Simulation summary

crystal	case	functional	remark	result
S_O near the interface of monolayer MoS<sub>2</sub> capped with amorphous HfO<sub>2</sub>	3-coordinated site (all Hf) in amorphous HfO<sub>2</sub>, 1.2 Å away from interface 1	r²SCAN+rVV10	one site in one model; a metastable level in HSE06; the glass itself may hold the carrier; includes a wider rearrangement of the stack; the same calculation in HSE06 missed its lab check	ε(+2/0) − E<sub>VBM</sub> (monolayer MoS<sub>2</sub>) 0.72 eV; ε(+1/0) − E<sub>VBM</sub> (monolayer MoS<sub>2</sub>) 0.40 eV
extra hydrogen atom in an interstitial position near the boundary between SiO<sub>2</sub> (amorphous) and MoS<sub>2</sub> (monolayer)	0.4 Å from interface 1 on the monolayer MoS<sub>2</sub> side, q = +1: bonded to 1 O, q = -1: bonded to 1 S	r²SCAN+rVV10	one site in one model; a metastable level in HSE06; the same calculation in HSE06 missed its lab check	ε(0/-1) − E<sub>VBM</sub> (monolayer MoS<sub>2</sub>) 1.59 eV
an O vacancy with 2 N in place of 2 O beside it near the interface of amorphous Al2O3 on monolayer MoS2	1.5 Å into the amorphous Al2O3 from interface 1	HISS	one site in one model; a metastable level in HSE06; includes a wider rearrangement of the stack; the same calculation in HSE06 missed its lab check	ε(+2/+1) − E<sub>VBM</sub> (monolayer MoS<sub>2</sub>) 0.47 eV